r²SCAN run on rock salt HfN finished: c44 = 126.9 GPa, Poisson's ratio (Voigt–Reuss–Hill average) = 0.259, v_L (polycrystal) = 6.089 km/s, speed of sound (shear waves, polycrystal) = 3.474 km/s, Θ_D (elastic) = 509.6 K; vs experiment: C44 = 150 GPa (rock salt), Poisson's ratio = 0.25 (cubic), Debye temperature = 421 K (B1, calorimetric, computed per mole of metal atoms, not per mole of all atoms, low-temperature specific heat)
Tersoff (force field) run on SiGe [P-6m2] finished: c44 = 49.70 GPa, Poisson's ratio (Voigt–Reuss–Hill average) = 0.235, empirically predicted hardness H_V = 8.383 GPa, v_L (polycrystal) = 6.384 km/s, speed of sound (shear waves, polycrystal) = 3.759 km/s, Θ_D (elastic) = 447.5 K
MACE-MPA-0 (machine-learned potential) run on HfZr3V2N6 [P-3m1] finished: c44 = 80.28 GPa, Poisson's ratio (Voigt–Reuss–Hill average) = 0.293, v_L (polycrystal) = 6.881 km/s, speed of sound (shear waves, polycrystal) = 3.721 km/s, Θ_D (elastic) = 551.4 K
PET-OMAD-S (machine-learned potential) run on GaAlNP [P3m1] finished: c44 = 45.31 GPa, Poisson's ratio (Voigt–Reuss–Hill average) = 0.307, empirically predicted hardness H_V = 7.341 GPa, v_L (polycrystal) = 6.766 km/s, speed of sound (shear waves, polycrystal) = 3.572 km/s, Θ_D (elastic) = 477.5 K